Simulation summary

r²SCAN predicts that monoclinic Sn3Ta7O20 in Cc (remark: the magnetic order is undecided) has a largest local moment of 0.19 Bohr magnetons, a Js of 0.03 T and a magnitude of the spin polarization at the Fermi level of 49 %. r²SCAN+rVV10 gives monoclinic Ba2FeS4 in P2_1/m a largest local moment of 3.11 Bohr magnetons, a Js of 0.00 T, a magnitude of the spin polarization at the Fermi level of 0.00 % and an energy of the lowest non-ferromagnetic order relative to the ferromagnetic state of -18 meV per magnetic atom. r²SCAN predicts that orthorhombic Ni2Ir3Zn3 in Amm2 (remark: the magnetic order is undecided) has a largest local moment of 0.29 Bohr magnetons, a Js of 0.07 T, a magnitude of the spin polarization at the Fermi level of 6 % and an energy of the lowest non-ferromagnetic order relative to the ferromagnetic state of 1 meV per magnetic atom. r²SCAN gives AgCu4ZnO8 in I-4m2 a largest local moment of 0.93 Bohr magnetons, a Js of 0.00 T, a magnitude of the spin polarization at the Fermi level of 0.00 % and an energy of the lowest non-ferromagnetic order relative to the ferromagnetic state of -26 meV per magnetic atom. r²SCAN gives monoclinic Ba35GdInGe15O4 in Pm a largest local moment of 7.20 Bohr magnetons, a Js of 0.00 T and an energy of the lowest non-ferromagnetic order relative to the ferromagnetic state of -1 meV per magnetic atom. r²SCAN+U predicts that orthorhombic Cu2Ni4(TeO6)(TeO3)2 in P2_12_12 has a largest local moment of 1.69 Bohr magnetons, a Js of 0.00 T and an energy of the lowest non-ferromagnetic order relative to the ferromagnetic state of -7 meV per magnetic atom. r²SCAN predicts that monoclinic V11S20 in C2/m (remark: the magnetic order is undecided) has a largest local moment of 1.61 Bohr magnetons, a Js of 0.25 T, a magnitude of the spin polarization at the Fermi level of 100 % and an energy of the lowest non-ferromagnetic order relative to the ferromagnetic state of 1 meV per magnetic atom. r²SCAN+rVV10 predicts that mattagamite (CoTe2) has a largest local moment of 1.15 Bohr magnetons, a Js of 0.18 T, a magnitude of the spin polarization at the Fermi level of 100 % and an energy of the lowest non-ferromagnetic order relative to the ferromagnetic state of 87 meV per magnetic atom. r²SCAN gives monoclinic Gd3Be2AlO8 in P2_1/c (remark: the magnetic order is undecided) a largest local moment of 6.86 Bohr magnetons, a Js of 0.00 T and an energy of the lowest non-ferromagnetic order relative to the ferromagnetic state of -2 meV per magnetic atom. r²SCAN gives cubic Tc3Si in Fm-3m a largest local moment of 1.00 Bohr magnetons, a Js of 0.00 T, a magnitude of the spin polarization at the Fermi level of 0.00 % and an energy of the lowest non-ferromagnetic order relative to the ferromagnetic state of -23 meV per magnetic atom. r²SCAN predicts that orthorhombic NaLa10Ni2Ru8Si8O in Amm2 (remark: the magnetic order is undecided) has a largest local moment of 0.06 Bohr magnetons, a Js of 0.01 T and a magnitude of the spin polarization at the Fermi level of 2 %. r²SCAN gives tetragonal MnNi in I4_1/amd a largest local moment of 3.56 Bohr magnetons, a Js of 0.00 T, a magnitude of the spin polarization at the Fermi level of 0.00 % and an energy of the lowest non-ferromagnetic order relative to the ferromagnetic state of -188 meV per magnetic atom. r²SCAN+U+rVV10 predicts that monoclinic CrICl in Cm has a largest local moment of 3.50 Bohr magnetons, a Js of 0.00 T and an energy of the lowest non-ferromagnetic order relative to the ferromagnetic state of -6 meV per magnetic atom. r²SCAN+D4 predicts that trigonal V3Se3I in P3m1 (remark: the magnetic order is undecided) has a largest local moment of 2.40 Bohr magnetons and a Js of 0.00 T. r²SCAN predicts that hexagonal CoPt2Sn3 in P6_3/mmc (remark: the magnetic order is undecided) has a largest local moment of 0.54 Bohr magnetons, a Js of 0.00 T, a magnitude of the spin polarization at the Fermi level of 0.00 % and an energy of the lowest non-ferromagnetic order relative to the ferromagnetic state of -2 meV per magnetic atom. r²SCAN+rVV10 gives Cs3Pt2 in R-3 a largest local moment of 0.22 Bohr magnetons, a Js of 0.00 T and an energy of the lowest non-ferromagnetic order relative to the ferromagnetic state of -2 meV per magnetic atom.